Calculations on Mn2Fe2Pd3 (No. 44) (applied [100]–[010] shear of +2.25%) with GGA-PBEsol (remark: doubtful) yield a near-Fermi-level density of states (DOS, window half-width ≈ 0.2 eV) of 0.951 states/eV per atom, a degree of spin polarisation around E_F of 7.87 %, a maximum site-projected spin moment of 2.514 μ_B, a strain energy per atom of 2.270 meV/atom and a shear stress of 2.553 GPa.